crystal	symmetry	system	method	remark	γ_surf [J/m²]
CuAu-I ordered InGaAs2	-	(110)-oriented surface	r2SCAN	-	0.77
C14 Ti2Ni3Si	-	(10-13)-oriented surface	r2SCAN	-	2.34
Fe4Zn5	#139	(301)-oriented surface	r2SCAN	-	1.57
Tl2ZrTe3	P21/m	(10-2) surface	r2SCAN+rVV10	-	0.29
LaPd2Cu	#139	(112)-oriented surface	r2SCAN	-	0.84
Sc2CuGa8	#123	(001)-oriented surface	r2SCAN+rVV10	-	1.25
Ag3AuTe2	I4132	(110) surface	r2SCAN+rVV10	may be polar	0.53
Ti5Si3B	#193	(11-20)-oriented surface	r2SCAN	-	2.25
Al2Sn2O7	C2/c	(021) surface	r2SCAN	-	1.33
paraelectric SbSI	#62	(201)-oriented surface	r2SCAN+rVV10	-	0.22
beta-MgAgSb	-	(110)-oriented surface	r2SCAN	-	0.53
HfZr2Mn8Al	#156	(11-20)-oriented surface	r2SCAN	-	1.84
Hf2Zn	#139	(001)-oriented surface	r2SCAN	-	1.77
Ho2Co2Ga	#71	(001)-oriented surface	r2SCAN	-	1.10
Pt2Si	I4/mmm	(101) surface	r2SCAN+rVV10	-	1.73
ScNb2Al4	#139	(101)-oriented surface	PBEsol	-	1.96
spiroffite-type Co2Te3O8	-	(001)-oriented surface	r2SCAN	-	0.41
Bi2O2S	#58	(110)-oriented surface	r2SCAN	perhaps lowered by a distortion	0.56
Sc5Pt3	P63/mcm	(11-22) surface	r2SCAN	-	1.26
SrWN3	#14	(100)-oriented surface	r2SCAN	may be polar	0.65
Sr2CuO2Se	#123	(102)-oriented surface	r2SCAN	-	0.86
ZrNi4Sn	F-43m	(111) surface, no spin	PBEsol	-	1.79
Ba3LaO4	C2/m	(100) surface	r2SCAN	-	0.38
Sc2Co5GaB2	#127	(110)-oriented surface	r2SCAN	-	2.41
Ca2Al2O5	Ima2	(411) surface	r2SCAN	may be polar	1.66
monoclinic Ga2S3	#9	(110)-oriented surface	r2SCAN+rVV10	may be polar	0.68
Hf3SnC	#63	(021)-oriented surface	PBEsol	-	2.09
Cd8Te7S	#216	(210)-oriented surface	r2SCAN	-	0.46
Fe4CoAl2	#166	(01-15)-oriented surface	r2SCAN	-	2.23
HgZn3Se4	#215	(100)-oriented surface	r2SCAN+rVV10	-	0.63
TbRh2Ge2	#139	(105)-oriented surface	r2SCAN	-	1.38
CuInSnSe4	I-4	(102) surface	r2SCAN+rVV10	may be polar	0.63